Calculated properties

compound & symmetry & system & theory & remark & result \\
\hline
IrLu6O12 & R-3 & - & DFT-r2SCAN & - & magnetization M 0.2 Bohr magnetons per atom \\
Al2CoRh & Fm-3m & - & DFT-HSE06 & doubtful: it includes the strain energy of another functional's geometry & heat of formation -0.9 eV atom⁻¹ \\
α-tellurium(IV) oxide & - & P on the O site (P_{O}), P doping level: 3.12% & DSH & - & computed energy separation between the highest filled and lowest empty states 2.092 eV; total magnetic moment per cell 1 Bohr magnetons; maximum spin magnetic moment on a single atom 0.491 Bohr magnetons \\
rock-salt aluminium phosphide & - & - & DFT (LDA) & doubtful & density of states within about 0.4 eV of the Fermi energy 0.315 states/eV per atom \\
MoPd2 & I4/mmm & Cu substituting for Pd, 1 in 18 & DFT-r2SCAN & - & a-axis lattice constant 2.732 Å; lattice constant c 11.92 Å; mean dopant–neighbour distance over the 12 closest atoms 2.753 Å; relative change in volume per atom -0.656 % \\
Mg3Pb4S7 & R-3m & neutral missing S atom (v_{S}) (site 2 of 4), simulation box of 42 atoms & DFT-HSE06 & - & computed largest spacing between adjacent energy levels near the Fermi level 0.575 eV; computed energy separation between the highest filled and lowest empty states 0.575 eV \\
Cs2LiSb & Cmcm & - & DFT-r2SCAN & - & average electron effective mass 0.22 m_0 \\
AgIn4Zr5 & P4/mmm & (110)-oriented surface, 8.8 Å thick film & DFT-HSE06 & - & density of states within about 0.2 eV of the Fermi energy 0.875 states/eV per atom \\